{"formula": "dissociation of CH₂CCH* into CH₂CC* and H* on N-terminated ε-TaN(101̄1)", "xc": "rev-vdW-DF2", "breaking C-H bond distance at the TS [angstrom]": 1.76, "ν‡ (magnitude of the imaginary frequency, fixed slab) [cm^-1]": 672, "net charge on the adsorbate at the saddle point (Bader partitioning) [e]": -1.62, "ΔE_ZPE‡ for the forward reaction [eV]": -0.14}
{"formula": "gas-phase dissociation GaMe2(tBu) → GaMe2 + tBu", "xc": "B2GP-PLYP-D3(BJ)//ωB97X-D3(BJ)", "remark": "not checked against measurements", "bond cleavage energy at 0 K [eV]": 2.74}
{"formula": "O vacancy holding one H in amorphous Ga-Zn oxide (Ga:Zn = 1:5)", "case": "charge state -1, H bonded to two Zn atoms (1.69 and 1.74 Å), closest O 2.42 Å away from H", "xc": "DFT-r2SCAN", "remark": "a learned potential made the glass; this method's wavenumbers just missed their lab check", "highest harmonic vibrational frequency of H [cm^-1]": 1482, "QTAIM charge of H [e]": -0.49}
{"formula": "alpha-quartz SiO2", "sg": "P3221", "case": "N on O's site, charge +1, spin 1, about C1 symmetry, nucleus: N with 2 Si at 1.80 to 1.81 Å, part of the defect and with the most spin", "xc": "r2SCAN on HSE06 geometries", "remark": "HSE06, which gave the structure, may spread the hole too far", "e²Qq/h (¹⁴N) [MHz]": -4.27, "atomic spin population (Voronoi partitioning) [electrons]": 1.703}
{"formula": "Si dangling bond (three Si back bonds) near the interface of La-doped HfO₂/SiO₂/Si(001)", "case": "at a depth of 0.7 Å in Si, measured from interface 4 between its lower (001) face and SiO₂", "xc": "DFT-HSE06", "remark": "one site in one model", "total spin magnetization in charge state -1 [μ_B]": 0.00, "minimum bond length at the Si atom (Si–Si bond), charge state -1 [angstrom]": 2.345, "IAO partial charge on Si (charge state -1) [e]": -0.34}
{"formula": "dissociation of adsorbed BBB into B2* and B* on Si-terminated CoSi₂(111)", "xc": "r2SCAN+rVV10//rev-vdW-DF2", "remark": "not checked against measurements; a pose that displaces a surface atom is lower", "energy of reaction with all species adsorbed separately [eV]": -0.51}
{"formula": "antipolar orthorhombic (Pbca) ZrO2 with Si on 6.25% of the cation sites", "case": "clamped to the polar phase's (111) plane at -2% biaxial strain, in its own lowest orientation, one quasi-random Zr30Si2O64 cell", "xc": "r2SCAN+rVV10", "cell volume normalised by the number of cation sites [Å^3]": 32.97, "average in-plane stress (positive = tensile, negative = compressive) [GPa]": -4.8}
{"formula": "amorphous multicomponent oxide with In, Ga and Zn cations in a mole ratio of 3:1:2", "case": "O atom (bonded to 1 In and 3 Zn; 3.86 Å from the defect) at interstitial H (charge +1; as a hydroxyl; nearest metals Zn at 2.4 Å, In at 2.5 Å, In at 2.7 Å, Ga at 3.0 Å and In at 3.0 Å)", "xc": "HSE06 on r2SCAN geometries", "remark": "such values missed their lab check; a learned potential made the glass; the sign means little, as η is near 1", "¹⁷O C_Q [MHz]": 2.70}
{"formula": "low-density amorphous InGaZnO₄ (5.53 g/cm³)", "case": "In atom (with a share of the trapped electrons; neighbours O at 2.15, 2.17, 2.18 and 2.52 Å; nearest metal In at 2.77 Å; 2.07 Å from the defect) at an O vacancy holding one H (charge -1; as H on metal; the missing O was bonded to 2 In and 1 Ga; nearest metals In at 1.4 Å, In at 2.1 Å, Ga at 2.7 Å, Ga at 3.2 Å and Zn at 3.2 Å)", "xc": "DFT-r2SCAN", "remark": "a learned potential made the glass; it may ionize in a larger cell; metals trap two of the electrons, and in HSE06 such forms are almost never as stable as charge +1", "change in s-orbital occupation in the atomic sphere relative to the same atom in the defect-free structure": 0.17}
{"formula": "Al(C₂H₅)F₂ adsorbed on IrAl(110) exposing both Al and Ir atoms", "xc": "detailed balance with unit sticking on rev-vdW-DF2", "remark": "this method missed its lab check on binding energies", "log10 k_des (s⁻¹) at 200 °C": -3.7, "log10 k_des (s⁻¹) at 300 °C": 0.1, "log10 k_des (s⁻¹) at 400 °C": 2.7}
{"formula": "otherwise clean Si(001)-2×1", "case": "band of the bend of SiH bonded to three Si (2 modes per cell) at the reacting site before the step H* + Cl* → HCl(g) (at neighbouring atoms of two dimers in one row (Si-H and Ge-Cl)), 2.4 nm² cell", "xc": "DFT-PBEsol", "remark": "not checked against measurements", "absolute IR intensity A per cell (E-field perpendicular to the surface) [km/mol]": 0.0}
{"formula": "layer of SiO₂ on top of Si₃N₄", "case": "N atom (bonded to 3 Si at 1.70 to 1.79 Å; 3.3 Å from the defect's centre; 3.7 Å into the amorphous Si3N4 from the interface) at an N vacancy (charge 0; spin moment 1 μB; 5.8 Å into the amorphous Si3N4 from the interface) in a stack", "xc": "PBEsol ΔSCF on HSE06 geometries", "remark": "atoms' shifts narrowly missed their lab check; one small model of the interface; the mean of any spin-split line; atoms move off their sites", "XPS binding-energy shift of N 1s from the same atom's defect-free value [eV]": -0.25}
{"formula": "O in place of one Si atom 1.9 Å below the Si-terminated TaSi2(10-12) surface", "case": "O relaxes off the site", "xc": "rev-vdW-DF2", "remark": "this method missed its lab check on pure metals", "E_f(O_Si) referenced to H₂O(g) − H₂(g) and solid Si [eV]": 1.33, "E_segr from a like site at 4.2 Å depth to this site (negative if exothermic) [eV]": -1.26}
{"formula": "etch reaction in which HF in water breaks the Zn-O bond of Zn(OH)(H₂O)₂-OSn(OH)₃ (a cluster mimicking IGZO, ITO or another oxide of In, Ga, Zn or Sn)", "case": "1 M etchant, 3 more waters treated explicitly, bond from the metal to the incoming group forms first", "xc": "r2SCAN-D4/SMD//B3LYP-D4", "remark": "this method missed its lab check; the metal has fewer neighbors than in many solids, so may react far more easily than its film; the metal may hold too few waters; ωB97M-V's barriers on metals are below measured ones; forms with a further bridge, which can be much lower, were left out", "Gibbs free energy of activation ΔG‡ at 25 °C for the greatest climb from the reactants or any previously reached minimum [kJ/mol]": 43.5, "base-10 logarithm of the per-bond Eyring rate in s⁻¹ at 25 °C and an etchant concentration of 1 mol L⁻¹": 5.2}
{"formula": "wurtzite GaN", "sg": "P63mc", "case": "interstitial N next to interstitial N, charge +1, spin 1/2, about C1 symmetry, nucleus: Ga with 4 N at 1.85 to 2.01 Å and 2 Ga at 2.72 to 2.73 Å, 1.85 Å from the atom with the most spin", "xc": "DD-PBE0 on HSE06 geometries", "remark": "the sign means little, as η is near 1", "⁶⁹Ga nuclear quadrupole coupling eQV_zz/h [MHz]": 53.9}
{"formula": "W(110)/m-HfO₂(010)/W(110) stack with 5.6 extra O atoms per nm²", "case": "interstitial N (1.7 Å into the monoclinic HfO2(010) from the electrode's outer plane; nearest its centre are N at 0.0 Å, W at 2.0 Å and Hf at 2.1 Å) in a stack", "xc": "PBEsol on r2SCAN geometries", "remark": "atoms' shifts narrowly missed their lab check; one small model of the interface; atoms move off their sites", "defect-induced initial-state ΔE_B(O 1s) for one atom at a distance of 3.4 Å from the defect center [eV]": -0.05, "defect-induced initial-state ΔE_B(W 4f) for one atom at a distance of 3.5 Å from the defect center [eV]": -0.04, "defect-induced initial-state ΔE_B(O 1s) for one atom at a distance of 3.7 Å from the defect center [eV]": -0.01, "defect-induced initial-state ΔE_B(O 1s) for one atom at a distance of 3.8 Å from the defect center [eV]": -0.18}
{"formula": "clean Mo(110) surface", "case": "reaction EtI → C2H5* + I* (EtI = iodoethane), A = 1.12 nm² per cell", "xc": "optB88-vdW//r2SCAN+rVV10", "remark": "not checked against measurements", "reaction energy from the separated reactants to the adsorbed products [eV]": -3.26}
{"formula": "elementary step Al(CH₃)₃* + Ti(CH₃)Cl₃* → Al(CH₃)₃Cl* + Ti(CH₃)Cl₂* on the Al-terminated (110) surface of γ-TiAl", "xc": "RPBE//rev-vdW-DF2", "remark": "this method puts whole depositions too far uphill; may include the slab's own magnetism", "energy of reaction with all species adsorbed separately [eV]": 0.28}
{"formula": "the gas-phase dissociative ionization e⁻ + Mo(CF3)Cl5 → Mo(CF3)Cl4 + Cl⁺ + 2 e⁻", "xc": "r2SCAN-D4//ωB97X-D3(BJ)", "remark": "not checked against measurements", "E_th (thermochemical, 0 K) [eV]": 14.81}
{"formula": "a-Al₂O₃ (7.2 OH/nm²)", "case": "reaction [C2H5O]* + MoOCl4 → Cl* + [C2H5O]MoOCl3 at a full inhibitor layer of ethanol (bound by EtOH + OH* → C2H5O* + H2O; 5.4 per nm²), A = 1.11 nm² per cell", "xc": "HSE06-D3(BJ)//r2SCAN+rVV10", "remark": "not checked against measurements; from a constrained structure, not a true saddle; one patch of a glass that a learned potential made; the slab has a lower form", "E_TS relative to the separated reactants [eV]": -0.11, "activation energy from the adsorbed state [eV]": 0.41}
{"formula": "interstitial H in amorphous In-Zn oxide (In:Zn = 5:1)", "case": "Fermi level at the conduction band minimum, against ½H2", "xc": "HSE06 (relaxed in HSE06)", "remark": "a learned potential made the glass; not checked against measurements; some of its traps are shallow in r2SCAN, and may ionise in a larger cell", "standard deviation of the defect formation energy across sites (q = -1) [eV]": 0.47}
{"formula": "Cu–Hf pair (neutral atoms, isolated)", "case": "pair energy minus the sum of the isolated-atom energies, lowest state found", "xc": "scalar-relativistic LDA", "remark": "not checked against measurements", "E_int at R = 0.8 Å [eV]": 399.7, "E_int at R = 0.9 Å [eV]": 232.5}
{"formula": "ionizing collision of an electron with a free ClO₃ molecule producing ClO₂ + O⁺ + 2e", "xc": "ωB97M-V//ωB97X-D3(BJ)", "remark": "not checked against measurements", "E_th (thermochemical, 0 K) [eV]": 15.30}
{"formula": "the gas-phase reaction SiMe3(nPr) → SiHMe3 + propene", "xc": "transition-state theory on r2SCAN-D4//PBE0-D3(BJ)", "remark": "not checked against measurements", "decadic logarithm of k∞ in s⁻¹ at a temperature of 200 °C": -24.6, "decadic logarithm of k∞ in s⁻¹ at a temperature of 300 °C": -18.0, "decadic logarithm of k∞ in s⁻¹ at a temperature of 400 °C": -13.3}
{"formula": "amorphous multicomponent oxide with In, Ga and Zn cations in a mole ratio of 2:1:1", "case": "In atom (bonded to 6 O at 2.11 to 2.43 Å), defect-free, melt-quenched sample 7", "xc": "r2SCAN with semicore states", "remark": "such values missed their lab check, which had only other elements; a learned potential made the glass", "¹¹⁵In quadrupolar coupling constant C_Q [MHz]": -148}
{"formula": "reaction AlH(N(CH3)2)* → AlH* + N(CH3)2* on Al-terminated θ-CuAl2(001)", "xc": "RPBE//rev-vdW-DF2", "remark": "this method puts whole depositions too far uphill", "energy of reaction with all species adsorbed separately [eV]": 0.39}
{"formula": "ruthenium metal (Ru)", "sg": "#194", "case": "free-standing 1.07 nm thick (0001) film, 5-atomic-layer slab, ordered Cl adsorption on the top side at a coverage of 7.9 × 10¹⁴ atoms/cm²", "xc": "DFT-r2SCAN", "remark": "this method missed its lab check on elements' work functions", "average work function of the top and bottom surfaces [eV]": 5.03}
{"formula": "gaseous VO2Br", "case": "name: bromodioxovanadium", "xc": "r2SCAN-D4//ωB97X-D3(BJ)", "remark": "not checked against measurements; the double hybrid and the other functionals disagree", "vertical detachment energy of the anion [eV]": 3.11}
{"formula": "rhombohedral yttrium oxyfluoride", "sg": "#166", "case": "interstitial C", "xc": "G₀W₀@r2SCAN + r2SCAN relaxation energies", "remark": "a lower state may be missing; the host's gap may be too narrow; not converged with the cell's size; not checked against measurements", "charge-state transition level (+2/+1) referenced to the VBM [eV]": 3.63, "charge-state transition level (+1/0) referenced to the VBM [eV]": 4.48}
{"formula": "carbon (C)", "sg": "#194", "case": "graphite-type structure, uniaxial tension along [0001], all other stress components relaxed", "xc": "r2SCAN+rVV10", "lateral strain ε_lat parallel to [21̄1̄0] at 15% axial extension [%]": 0.0, "lateral strain ε_lat parallel to [21̄1̄0] at 17.5% axial extension [%]": 0.0, "lateral strain ε_lat parallel to [21̄1̄0] at 20% axial extension [%]": 0.0, "lateral strain ε_lat parallel to [21̄1̄0] at 22.5% axial extension [%]": 0.0}
{"formula": "gas-phase reaction TiCl3(NSi2H6) → TiCl3 + NSi2H6", "case": "NSi2H6: disilylamido", "xc": "a collision-limit estimate on ωB97M(2)//PBE0-D3(BJ)", "remark": "not checked against measurements", "log10(k∞,max/s⁻¹) at 200 °C": -22.0, "log10(k∞,max/s⁻¹) at 300 °C": -14.8, "log10(k∞,max/s⁻¹) at 400 °C": -9.7}
{"formula": "gallium(III) arsenide (GaAs)", "sg": "#216", "case": "As on Ga's site at the Ga core of the 90° Shockley partial, Burgers vector 1/6⟨112⟩, line along ⟨110⟩, glide plane (111), core structure: glide set, with the double-period reconstruction, one defect per 16.0 Å of line", "xc": "HSE06 on r2SCAN geometries", "remark": "the same calculation in r2SCAN missed its lab check in Si; includes the potential of a charged line, which depends on the cell", "binding energy to the dislocation (positive = attractive) at a Fermi level 0.45 eV above the VBM [eV]": 1.88, "binding energy to the dislocation (positive = attractive) at a Fermi level 1.19 eV above the VBM [eV]": 1.19}